Within PBEsol on HSE06 geometries, V_O-C_O in ordered Hf0.5Zr0.5O2 (Pc) (polar orthorhombic phase, Hf and Zr in alternate (001) planes, charge -1, spin 1/2, on the O site with 1 Hf and 2 Zr at a mean 2.11 Å and the O site with 2 Hf and 2 Zr at a mean 2.19 Å, about C1 symmetry, nucleus: Hf with 6 O at 2.09 to 2.29 Å and 1 C at 2.15 Å, 6.35 Å from the atom with the most spin) (remark: this charge is never the stable one) is found to have a N↑ − N↓ in the atom's Voronoi cell of 0.019 electrons.
An O atom (bonded to 3 In and 1 Ga; 3.07 Å from the defect) at an O vacancy holding one H (charge +1; as H on metal; the missing O was bonded to 3 In; nearest metals In at 1.9 Å, In at 2.1 Å, In at 2.3 Å, In at 3.1 Å and Ga at 3.3 Å) in amorphous oxide with a metal composition of In:Ga:Zn = 2:1:1 was studied in HSE06 on r²SCAN geometries (remark: such values missed their lab check; a learned potential made the glass), where its C_Q(¹⁷O) equals 1.64 MHz.
Within r²SCAN molecular dynamics, the recoil ejection of SiH from the surface of 4H-polytype SiC(0001) with a full layer of H, one on each top Si atom (SiH launched as a whole with 13.21 eV along the outward normal, its Si having 3 bonds to surface C and lying 1.49 Å below the outermost atom, 0.98 nm² surface cell, T = 0 K, single trajectory) is found to have a kinetic energy of SiH along the surface normal at t = 100.53 fs of 0.64 eV, a kinetic energy of SiH along the surface normal at t = 124.87 fs of 0.59 eV and a kinetic energy of SiH along the surface normal at t = 150.03 fs of 0.57 eV.
Mg on Hf's site next to interstitial Li in monoclinic HfO2 (P21/c) (charge -1, atom: Mg with 6 O at 2.01 to 2.31 Å and 1 Li at 2.30 Å, part of the defect) was studied in r²SCAN ΔSCF (remark: such values missed their lab check, which had only other elements; the frozen core may make Mg's shifts 10 to 20% too large), where its Mg 2p XPS chemical shift vs. Mg on the Hf site (q = -2) equals 0.14 eV, its initial-state Mg 2p binding-energy shift with respect to the Mg_Hf defect with charge -2 equals 0.27 eV and its final-state component of the Mg 2p CLS (vs. Mg_Hf with q = -2) equals -0.13 eV.
Within r²SCAN+rVV10, antipolar orthorhombic (Pbca) HfO2 with La on 6.25% of cation sites, compensating vacancies on 1.56% and uncompensated vacancies on 3.12% of O sites (stress-free, Hf30La2O61 SQS supercell, one configuration) (remark: not checked against measurements) is found to have a shortest pseudocubic lattice parameter of 5.005 Å, a second-longest pseudocubic lattice parameter of 5.077 Å and a longest pseudocubic lattice parameter of 5.245 Å.
Within dielectric-dependent range-separated hybrid r²SCAN, Nb on N's site in free-standing monolayer h-BN (remark: the same atoms are lower as another defect; such values missed their lab check) is found to have a donor level (+/0) above E_v of 2.97 eV, an ε(+1/0) − E_vac of -4.88 eV, an acceptor ionization energy (0/−) of 5.61 eV and an ε(0/-1) − E_vac of -2.24 eV.
The 60 Ga atoms in amorphous In-Ga-O with In:Ga = 1:5 (quenched sample no. 5, free of defects) was studied in DFT (r2SCAN) (remark: such values missed their lab check; a learned potential made the glass), where its ⁷¹Ga C_Q magnitude averaged over all sites equals 17.5 MHz, its mean gallium-71 quadrupolar coupling magnitude C_Q for the 34 atoms with 4 oxygen nearest neighbours equals 17.2 MHz and its mean gallium-71 quadrupolar coupling magnitude C_Q for the 25 atoms with 5 oxygen nearest neighbours equals 17.1 MHz.
Within hybrid DFT (HSE06), N on O's site with added H near the interface of amorphous SiO2 on amorphous InGaZnO4 (model 2) (1.5 Å into the amorphous InGaZnO4 from interface 1) (remark: one site in one model; includes a wider rearrangement of the stack; a lower state of another sort isn't counted; an unsure charge correction; the passivant doesn't stay bonded at the defect; not checked against measurements) is found to have a hydrogen binding energy (positive when bound, relative to the free atom) for a charge-conserving reaction at q = +5 of 3.55 eV.
Within DFT (r2SCAN), V_Ge-P_Ge in germanium (lowest-energy structure taken separately for each charge) (remark: the spin is unsure) is found to have a charge-state -1 relaxation volume, Fermi level pinned to the valence band edge of -20.1 Å³, a ΔV_rel (q = -1, E_F = E_C) of -27.6 Å³, a dE_f/dε_∥ ((001) biaxial strain, tension positive, charge state -1, E_F = E_VBM) of 117 meV/%, a strain derivative of the defect formation energy for uniaxial stress along [110] (tensile strain positive), charge state -1, E_F at the VBM, minimum over defect orientations of 17 meV/% and a strain coefficient of the formation energy (tension positive) for uniaxial loading along [110] with free lateral relaxation, most positive over orientations, charge -1, Fermi level at E_V of 98 meV/%.
Within DD-r²SCAN, the Nb_Cd defect in cadmium(II) telluride (spin state with total moment 1 μB for defect charge +2 and 2 μB for defect charge +1) (remark: such values missed their lab check) is found to have an E(q = +2, R_eq of q = +1) − E(q = +2, R_eq of q = +2) of 0.26 eV, a mean number of phonons emitted (Huang–Rhys factor) on relaxing in charge state +2 from the charge +1 geometry of 18, an effective phonon energy ħΩ in charge state +2, along the +2/+1 configuration coordinate of 14 meV, an E(q = +1, R_eq of q = +2) − E(q = +1, R_eq of q = +1) of 0.27 eV, a mean number of phonons emitted (Huang–Rhys factor) on relaxing in charge state +1 from the charge +2 geometry of 17 and an effective phonon energy ħΩ in charge state +1, along the +2/+1 configuration coordinate of 15 meV.
atomic N adsorbed on bare GaP(110) (coverage 0.80 per nm²) was studied in HSE06-D3//r²SCAN+rVV10 (remark: the same calculation in r2SCAN+rVV10 missed its lab check; a bond of the surface opens), where its adsorption energy, defined as E(adsorbate/surface) − E(surface) − E(free adsorbate) equals -3.47 eV and its ΔE_ads relative to ½ N2(g) equals 1.44 eV.
Within RPBE//r²SCAN+rVV10, S adsorbed on clean NiAl(110), coverage 13.0 nm⁻² (0.92 nm^2 surface supercell) (remark: a rebuilt layer, which a real surface needn't reach; r2SCAN+rVV10 missed its lab check on level shifts; r2SCAN+rVV10's magnetism here may be an artefact) is found to have a ΔΦ relative to the unmodified surface of 0.62 eV.
Na_i-C_Si in elemental silicon (spin state with total moment 0 μB for defect charge +1 and 1 μB for defect charge 0) was studied in hybrid DFT (HSE06) (remark: one charge is never the lowest (negative U); the pair isn't bound at some charges; one vibration describes it poorly; from an extrapolated curve; such barriers missed their lab check, and real ones can be far lower), where its classical electron trapping barrier from configuration-coordinate potential energy curves, defect charge +1 before capture equals 0.34 eV.
gaseous MnMe(CO)4 (name: tetracarbonyl(methyl)manganese) was studied in B2GP-PLYP-D3(BJ)//ωB97X-D3(BJ) (remark: not checked against measurements; this method's vertical and adiabatic electronic energies are in an impossible order, so at least one is poor), where its VEA equals 2.18 eV.
polar orthorhombic Hf0.5Zr0.5O2 (space group Pca2_1) with 6.25% of the cations replaced by Sc and 3.12% of the anions replaced by H (stress-free, Hf15Zr15Sc2O62H2 SQS supercell, one configuration) was studied in DFT (LDA), where its direction-averaged clamped-strain static permittivity equals 22.3, its low-frequency dielectric constant along [100], the long axis, at constant strain equals 19.7, its static dielectric constant along b at fixed strain equals 23.9 and its static dielectric constant parallel to the polarization axis c at constant strain equals 23.4.
Within optB88-vdW//rev-vdW-DF2, the reaction Co(Me-amd)2* → Co(CH3NC(CH3)NCH2)(Me-amd)* + H* on Co/Si-terminated CoSi(100) precovered with 10.2 H per nm² (1.56 nm² cell, Me-amd: N,N'-dimethylacetamidinate) (remark: the same calculation in rev-vdW-DF2 missed its lab check on clean surfaces' barriers; the barrier may be far too high, as the path may not begin at the reactant's lowest pose; any barrier to entering the layer is left out) is found to have a transition-state energy relative to the gas-phase reactant of -1.14 eV.
Ga on Mg's site next to N on O's site in MgO (Fm-3m) (charge +1, spin 1/2, about C2v symmetry, nucleus: O with 6 Mg at 2.08 to 2.11 Å, 3.04 Å from the atom with the most spin, mean of 4 alike) was studied in r²SCAN on HSE06 geometries (remark: in a test radical the isotropic part was over 25% off the all-electron value), where its ¹⁷O isotropic hyperfine coupling constant equals -0.62 MHz and its anisotropic ¹⁷O hyperfine coupling constant b (A∥ = a + 2b) equals -1.65 MHz.
Within B3LYP-D4/C-PCM, the third transition state in the aqueous cleavage of the Hf-O bond of Hf(OH)3-OTi(OH)3 (a cluster model of doped or mixed HfO2) by H3PO4 (3 further explicit waters, etchant at 1 mol/L, a path on which the metal first binds the new group; at this point: Hf-O breaks) is found to have an imaginary frequency (absolute value) of 109 cm⁻¹.
An O atom (bonded to 1 In and 2 Zn; 3.57 Å from the defect) at an O vacancy with one H 2.8 Å away (charge -1; as H on metal; the missing O was bonded to 1 In, 1 Ga and 2 Zn; the metals nearest to the vacant site are Ga at 1.5 Å, In at 1.8 Å, Zn at 2.7 Å, Zn at 2.9 Å and Zn at 3.0 Å) in amorphous oxide with a metal composition of In:Ga:Zn = 3:1:2 was studied in DFT (r2SCAN) (remark: not checked against measurements; a learned potential made the glass; it may ionize in a larger cell; metals trap two of the electrons, and in HSE06 such forms are almost never as stable as charge +1; without the cell's charged background, about 0.2 eV higher per unit of positive charge; with the core hole its sign may differ), where its O 1s binding energy shift without final-state effects, relative to the O average in the defect-free film equals -0.54 eV and its ΔE_B(O 1s, initial state) with respect to the same site in the defect-free cell equals -0.08 eV.
An O atom (neighbours Ga at 1.94 Å (which has 5 O), In at 2.08 Å (4 O), In at 2.19 Å (6 O); 3.5 Å from the defect) at an O vacancy (charge 0; the missing O was bonded to 2 In and 2 Ga; nearest metals Ga at 1.7 Å, In at 1.8 Å, In at 2.4 Å, Ga at 2.5 Å and In at 3.3 Å) in a-InGaZnO4 (low density, 5.53 g/cc) was studied in LAK with a full core hole on r²SCAN geometries (remark: such values missed their lab check; a learned potential made the glass), where its O K-edge XAS onset shift vs. the same atom in the defect-free structure equals -0.25 eV and its O K-edge NEXAFS centroid shift referenced to the same atom without the defect equals 0.23 eV.
Within DFT (r2SCAN), the recoil ejection of O from the surface of rearranged form of fluorinated β-Ga2O3(010), with terminal F and bridging F (1.37 nm² cell at 0 K, O with 3 O-Ga bonds to the surface lying 1.75 Å below the highest atom, kick at 25° from the outward normal and a random open azimuth) (remark: on a coarse k-mesh that may miss the band edges) is found to have a theoretical E_g (slab, before recoil) of 3.38 eV.
The reaction O-Zr(NMe2)(OH)2* + H2O → O-Zr(OH)3* + HNMe2 (co-reactant's ligand exchange; following O-H* + Zr(NMe2)4 → O-Zr(NMe2)3* + HNMe2 and then O-Zr(NMe2)3* + H2O → O-Zr(NMe2)2(OH)* + HNMe2 and then O-Zr(NMe2)2(OH)* + H2O → O-Zr(NMe2)(OH)2* + HNMe2; the grafted Zr is bonded to one O and one OH of the surface) on hydroxylated α-cristobalite SiO2(101) (single silanols, 4.9 OH/nm²) (slab area 1.63 nm² per cell) was studied in r²SCAN+rVV10, where its highest occupied level of the slab relative to the vacuum level before the reaction equals -5.46 eV, its position of the initial slab's lowest empty electronic state relative to E_vac equals -1.36 eV and its change in outward electric dipole moment per cell on forming the activated complex from the unreacted surface equals 0.10 e Å.
A Zn atom (bonded to 4 O at 1.93 to 2.00 Å) in amorphous Ga-Zn-O with Ga:Zn = 1:2 (quenched sample no. 5, free of defects) was studied in DFT (r2SCAN) (remark: such values missed their lab check; a learned potential made the glass), where its ⁶⁷Zn quadrupolar coupling constant C_Q equals -11.0 MHz and its asymmetry parameter η of the electric field gradient tensor equals 0.41.
Within B2GP-PLYP-D3(BJ)//ωB97X-D3(BJ), the gas-phase ion-pair formation e⁻ + Cr(CO)4(SMe2) → Cr(CO)3(SMe2)⁻ + CO⁺ + e⁻ (remark: not checked against measurements; the double hybrid and the other functionals disagree; spin-contaminated) is found to have a thermodynamic threshold (T = 0 K) of 15.78 eV.